Calculated properties

Within PBEsol on r²SCAN+rVV10 geometries, a free-standing TiO2(110) thin film (rutile, P42/mnm, 6 cation layers) (2×1, bare, 1 Mg for Ti and 1 O vacancy per cell (38 Å²), dopants in the cation layer just beneath the outermost one) (remark: not checked against measurements) is found to have a solution energy (taking up rock-salt MgO and giving off rutile TiO2) of 1.482 eV per Mg and a change on doping in the vacuum-level step (face near the dopants minus far face) of -0.65 eV.